{"formula": "gas-phase DEA pathway of W(C2H4)(CO)5 with W(CO)5⁻ as the ionic fragment and C2H4 as the neutral fragment", "xc": "ωB97M-V//ωB97X-D3(BJ)", "remark": "not checked against measurements", "thermochemical threshold energy at 0 K [eV]": -0.59}
{"formula": "bilayer of GaSe-type In2SSe (Se-In-In-S from the bottom) on InSe sliding from AbbA BccB to AbbA CaaC stacking", "case": "sites lettered from the bottom, anions in capitals, strained to a common lattice", "xc": "rev-vdW-DF2", "remark": "not checked against measurements; sensitive to the choice of valence shells", "interlayer binding energy (in AbbA CaaC stacking) [meV/Å²]": 15.98, "sliding barrier (out of AbbA CaaC stacking) [meV per unit cell]": 18.85, "sliding barrier per area (out of AbbA CaaC stacking) [meV/Å²]": 1.364, "sliding barrier (out of AbbA BccB stacking) [meV per unit cell]": 18.43, "peak interlayer shear stress (out of AbbA CaaC stacking) [MPa]": 296}
{"formula": "gaseous Bi(OH)", "xc": "ωB97M-V//PBE0-D3(BJ)", "energy of the broken-symmetry singlet relative to the triplet [kJ/mol]": 21.7}
{"formula": "SiH2Cl2 adsorption on fluorinated rutile-phase SnO2(110) (4.7 F_t and 4.7 F_br per nm²)", "case": "coverage 0.78 per nm², reacted: split into SiF2Cl2 (with F2 from the surface, unbound) and H2 (unbound), 2 Si-H bonds opened and 1 H-H bond formed", "xc": "rev-vdW-DF2//r2SCAN+rVV10", "remark": "not checked against measurements; electrons probably enter the slab's conduction band, so it's sensitive to the cell and method; depends on the slab's thickness; other products may be lower", "reactive adsorption energy from the gas (negative if exothermic) [eV]": -2.57}